With r²SCAN+rVV10, we obtain for one NH3 molecule in amorphous sp²-bonded BN (at one cell's bottleneck, in a ring of 8 B and 8 N atoms, centred 2.24 Å from the nearest atom of the undisturbed glass, closest contact H to N 2.07 Å, at the transition state) (remark: the glass is a bond-switching model; for the intact gas, which may also react with the glass; a lower path may be missing) an overall charge on the molecule by Bader partitioning of 0.01 e, a bond length (maximum over the molecule's bonds) of 1.018 angstrom, a maximum atomic displacement of the glass of 0.39 angstrom and an energy cost of deforming the glass of 0.70 eV.
Calculations on one N2 molecule in fluorosilicate glass (SiOF) with 7% F (modelled as Si36F8O68) (at one cell's lowest site, centred 2.98 Å from the nearest atom of the undisturbed glass, closest contact N to F 3.07 Å, at rest) with r²SCAN+rVV10 (remark: the glass is a bond-switching model) yield an overall charge on the molecule by Bader partitioning of 0.00 e, a molecular bond length of 1.112 angstrom, a maximum atomic displacement of the glass of 0.22 angstrom and an energy cost of deforming the glass of 0.00 eV.
Calculations on one triplet O2 molecule in amorphous SiO2 of low density (at one cell's lowest site, centred 3.03 Å from the nearest atom of the undisturbed glass, closest contact O to O 3.07 Å, at rest) with r²SCAN+rVV10 (remark: the glass is a bond-switching model; the search can miss sites where the gas takes an electron or reacts) yield an overall charge on the molecule by Bader partitioning of -0.02 e, a molecular spin population as a fraction of that of the isolated molecule of 0.99, a molecular bond length of 1.225 angstrom, a maximum atomic displacement of the glass of 0.09 angstrom and an energy cost of deforming the glass of 0.00 eV.
Calculations on one HCl molecule in P-doped silica glass (PSG, atomic P/Si = 1/8, Si₃₂P₄O₇₄ supercell) (static, min.-energy site, 1 cell, d(center–nearest atom) = 2.96 Å in pristine glass, min. contact d(H···O) = 1.76 Å) with r²SCAN+rVV10 (remark: the glass is a bond-switching model; for the intact gas, which may also react with the glass) yield an overall charge on the molecule by Bader partitioning of -0.03 e, a molecular bond length of 1.323 angstrom, a maximum atomic displacement of the glass of 0.69 angstrom and an energy cost of deforming the glass of 0.10 eV.
With r²SCAN+rVV10, we obtain for one CH4 molecule in amorphous organosilicate dielectric (SiCOH) containing one -CH3 group per silicon atom (simulated as Si₂₂C₂₂O₃₃H₆₆) (one cell's bottleneck site, center-to-nearest-atom distance 1.67 Å in the unperturbed glass, closest contact pair H/H at 2.10 Å, evaluated at the saddle point) (remark: the glass is a bond-switching model) an overall charge on the molecule by Bader partitioning of 0.01 e, a bond length (maximum over the molecule's bonds) of 1.092 angstrom, a maximum atomic displacement of the glass of 1.30 angstrom and an energy cost of deforming the glass of 0.37 eV.
With r²SCAN+rVV10, we obtain for one H2 molecule in AlN glass (at the TS, bottleneck of one cell, ring = 3 Al + 3 N, d(bottleneck center–nearest atom) = 1.74 Å in the unperturbed host, guest–host d_min = 1.70 Å for H···N) (remark: a learned potential made the glass; for the intact gas, which may also react with the glass) an overall charge on the molecule by Bader partitioning of -0.22 e, a molecular bond length of 0.762 angstrom, a maximum atomic displacement of the glass of 0.19 angstrom and an energy cost of deforming the glass of 0.78 eV.
Calculations on one HCl molecule in a-SiOCN (11 at.% H, Si₄₀O₄₀N₁₈C₁₀H₁₄ supercell) (at one cell's bottleneck, in a ring of 9 Si, 2 C, 4 N and 3 O atoms, centred 1.8 Å from the nearest atom of the undisturbed glass, closest contact H to H 1.91 Å, at the transition state) with r²SCAN+rVV10 (remark: the glass is a bond-switching model; for the intact gas, which may also react with the glass) yield an overall charge on the molecule by Bader partitioning of 0.02 e, a molecular bond length of 1.286 angstrom, a maximum atomic displacement of the glass of 1.46 angstrom and an energy cost of deforming the glass of 0.72 eV.
With r²SCAN+rVV10, we obtain for one Cl2 molecule in porous OSG (SiCOH) with CH3/Si = 2/3 (Si₂₇C₁₈O₄₅H₅₄ cell) (single-cell bottleneck, center-to-nearest-atom distance 2.71 Å in the pristine glass, closest approach 2.78 Å between Cl and H, evaluated at the transition state) (remark: the glass is a bond-switching model; for the intact gas, which may also react with the glass; what the saddle joins is unconfirmed; the barrier is only a lower bound for its path) an overall charge on the molecule by Bader partitioning of -0.01 e, a molecular bond length of 1.983 angstrom, a maximum atomic displacement of the glass of 0.45 angstrom and an energy cost of deforming the glass of 0.11 eV.
Calculations on one triplet O2 molecule in Si₃₂C₁₆O₄₈H₃₂ model of organosilicate glass (SiCOH) in which one bridge in four is CH₂ (static, min.-energy site, 1 cell, d(center–nearest atom) = 3.05 Å in pristine glass, min. contact d(O···H) = 2.65 Å) with r²SCAN+rVV10 (remark: the glass is a bond-switching model; the search can miss sites where the gas takes an electron or reacts) yield an overall charge on the molecule by Bader partitioning of -0.02 e, a molecular spin population as a fraction of that of the isolated molecule of 0.99, a molecular bond length of 1.225 angstrom, a maximum atomic displacement of the glass of 0.04 angstrom and an energy cost of deforming the glass of 0.00 eV.
With r²SCAN+rVV10, we obtain for one CH4 molecule in a-SiO₂ with OH:Si = 1:6 (Si₃₆O₇₅H₆ cell) (static, min.-energy site, 1 cell, d(center–nearest atom) = 3.14 Å in pristine glass, min. contact d(H···O) = 2.69 Å) (remark: the glass is a bond-switching model) an overall charge on the molecule by Bader partitioning of 0.01 e, a bond length (maximum over the molecule's bonds) of 1.093 angstrom, a maximum atomic displacement of the glass of 0.03 angstrom and an energy cost of deforming the glass of 0.00 eV.
With r²SCAN+rVV10, we obtain for one H2O molecule in amorphous Ga2O3 (at one cell's bottleneck, centred 1.86 Å from the nearest atom of the undisturbed glass, closest contact H to O 1.37 Å, at the transition state) (remark: a learned potential made the glass; for the intact gas, which may also react with the glass; the gas reacts beyond the saddle; one of the path's saddles is unconfirmed, so the barrier may be too low) an overall charge on the molecule by Bader partitioning of 0.00 e, a bond length (maximum over the molecule's bonds) of 1.037 angstrom, a maximum atomic displacement of the glass of 0.62 angstrom and an energy cost of deforming the glass of 2.00 eV.
With r²SCAN+rVV10, we obtain for one N2 molecule in Al₂SiO₅ glass (at the transition state in one cell's bottleneck window, ringed by 3 aluminum, 3 silicon and 6 oxygen atoms, centered 1.59 Å from the nearest atom of the unperturbed matrix, closest approach 2.37 Å between nitrogen and oxygen) (remark: a learned potential made the glass; bonds of the glass change) an overall charge on the molecule by Bader partitioning of -0.08 e, a molecular bond length of 1.116 angstrom, a maximum atomic displacement of the glass of 0.80 angstrom, an energy cost of deforming the glass of 0.85 eV and a host distortion energy retained after the gas is removed of 0.17 eV.